Mg2Cd3Se5 in I-4m2 by r2SCAN+rVV10 → Mg root mean square displacement (1D RMSD) at 0 K 0.061 Å, Cd root mean square displacement (1D RMSD) at 0 K 0.047 Å, Se root mean square displacement (1D RMSD) at 0 K 0.046 Å
K4CaNp3O12 in #229 by r2SCAN → K root mean square displacement (1D RMSD) at 0 K 0.062 Å, Ca root mean square displacement (1D RMSD) at 0 K 0.045 Å, Np root mean square displacement (1D RMSD) at 0 K 0.025 Å, O root mean square displacement (1D RMSD) at 0 K 0.068 Å
Er3O2F5 in #62 by r2SCAN → Er root mean square displacement (1D RMSD) at 0 K 0.029 Å, O root mean square displacement (1D RMSD) at 0 K 0.051 Å, F root mean square displacement (1D RMSD) at 0 K 0.061 Å
Sr6CaZr(BO3)6 in #148 by r2SCAN → Sr root mean square displacement (1D RMSD) at 0 K 0.042 Å, Ca root mean square displacement (1D RMSD) at 0 K 0.047 Å, Zr root mean square displacement (1D RMSD) at 0 K 0.033 Å, B root mean square displacement (1D RMSD) at 0 K 0.054 Å, O root mean square displacement (1D RMSD) at 0 K 0.062 Å
CaAg2S2 in #164 by r2SCAN → Ag root mean square displacement (1D RMSD) at 0 K 0.052 Å, Ca root mean square displacement (1D RMSD) at 0 K 0.053 Å, S root mean square displacement (1D RMSD) at 0 K 0.053 Å
In2GeS4 in #62 by r2SCAN → In root mean square displacement (1D RMSD) at 0 K 0.042 Å, Ge root mean square displacement (1D RMSD) at 0 K 0.049 Å, S root mean square displacement (1D RMSD) at 0 K 0.053 Å
HfRh in Pm-3m by r2SCAN → Hf root mean square displacement (1D RMSD) at 0 K 0.032 Å, Rh root mean square displacement (1D RMSD) at 0 K 0.047 Å
A-type lutetium sesquioxide by r2SCAN → Lu root mean square displacement (1D RMSD) at 0 K 0.030 Å, O root mean square displacement (1D RMSD) at 0 K 0.056 Å
CoIn2SnO6 in #146 by r2SCAN+U → Co root mean square displacement (1D RMSD) at 0 K 0.041 Å, In root mean square displacement (1D RMSD) at 0 K 0.033 Å, Sn root mean square displacement (1D RMSD) at 0 K 0.030 Å, O root mean square displacement (1D RMSD) at 0 K 0.053 Å
Sr3Al2Si2 in #71 by r2SCAN → Sr root mean square displacement (1D RMSD) at 0 K 0.045 Å, Al root mean square displacement (1D RMSD) at 0 K 0.056 Å, Si root mean square displacement (1D RMSD) at 0 K 0.057 Å
zircon-type bismuth vanadium tetraoxide by r2SCAN → Bi root mean square displacement (1D RMSD) at 0 K 0.035 Å, V root mean square displacement (1D RMSD) at 0 K 0.039 Å, O root mean square displacement (1D RMSD) at 0 K 0.066 Å
CaMn8S16 in P-3m1 by r2SCAN+rVV10 → Ca root mean square displacement (1D RMSD) at 0 K 0.055 Å, Mn root mean square displacement (1D RMSD) at 0 K 0.043 Å, S root mean square displacement (1D RMSD) at 0 K 0.052 Å
VSiF6 in #148 by r2SCAN+U → V root mean square displacement (1D RMSD) at 0 K 0.041 Å, Si root mean square displacement (1D RMSD) at 0 K 0.042 Å, F root mean square displacement (1D RMSD) at 0 K 0.060 Å
MgSe2 in #58 by r2SCAN → Mg root mean square displacement (1D RMSD) at 0 K 0.061 Å, Se root mean square displacement (1D RMSD) at 0 K 0.044 Å
TiFeRhAl in #216 by r2SCAN → Ti root mean square displacement (1D RMSD) at 0 K 0.038 Å, Fe root mean square displacement (1D RMSD) at 0 K 0.037 Å, Rh root mean square displacement (1D RMSD) at 0 K 0.031 Å, Al root mean square displacement (1D RMSD) at 0 K 0.046 Å
six-layer hexagonal barium ruthenium trioxide by r2SCAN → Ba root mean square displacement (1D RMSD) at 0 K 0.036 Å, Ru root mean square displacement (1D RMSD) at 0 K 0.030 Å, O root mean square displacement (1D RMSD) at 0 K 0.062 Å
praseodymium tribromide in #176 by r2SCAN+rVV10 → Pr root mean square displacement (1D RMSD) at 0 K 0.037 Å, Br root mean square displacement (1D RMSD) at 0 K 0.046 Å
MnCr2Se6 in #12 by r2SCAN+rVV10 → Mn root mean square displacement (1D RMSD) at 0 K 0.044 Å, Cr root mean square displacement (1D RMSD) at 0 K 0.047 Å, Se root mean square displacement (1D RMSD) at 0 K 0.042 Å
Ga5P3Se3 in #25 by r2SCAN → Ga root mean square displacement (1D RMSD) at 0 K 0.043 Å, P root mean square displacement (1D RMSD) at 0 K 0.047 Å, Se root mean square displacement (1D RMSD) at 0 K 0.044 Å
CaZnOSe in P63mc by r2SCAN → Ca root mean square displacement (1D RMSD) at 0 K 0.052 Å, Zn root mean square displacement (1D RMSD) at 0 K 0.047 Å, O root mean square displacement (1D RMSD) at 0 K 0.059 Å, Se root mean square displacement (1D RMSD) at 0 K 0.042 Å
Sr3MgCoO6 in #15 by r2SCAN+U → Sr root mean square displacement (1D RMSD) at 0 K 0.037 Å, Mg root mean square displacement (1D RMSD) at 0 K 0.050 Å, Co root mean square displacement (1D RMSD) at 0 K 0.033 Å, O root mean square displacement (1D RMSD) at 0 K 0.056 Å
ordered Sr0.5Ca0.5Te2 in #125 by r2SCAN+rVV10 → Sr root mean square displacement (1D RMSD) at 0 K 0.046 Å, Ca root mean square displacement (1D RMSD) at 0 K 0.056 Å, Te root mean square displacement (1D RMSD) at 0 K 0.042 Å
Ba3SiS5 in #62 by r2SCAN+rVV10 → Ba root mean square displacement (1D RMSD) at 0 K 0.041 Å, Si root mean square displacement (1D RMSD) at 0 K 0.047 Å, S root mean square displacement (1D RMSD) at 0 K 0.057 Å
chromium(IV) fluoride in #15 by r2SCAN+U+rVV10 → Cr root mean square displacement (1D RMSD) at 0 K 0.040 Å, F root mean square displacement (1D RMSD) at 0 K 0.064 Å